First-principles data

2H-WTe2, neutral tellurium vacancy defect (Vac_Te), -1.5% biaxial strain in the (0001) plane, 24-atom supercell by rev-vdW-DF2 => average nearest-neighbor outward relaxation at the defect site -0.195 Å, maximum atomic displacement in the host lattice 0.245 Å
tetragonal Co2NiAl (space group I4/mmm, No. 139), (100) surface plane, 3.5 Å thick layer by DFT-PBE => total magnetic moment per atom 0.90 Bohr magnetons per atom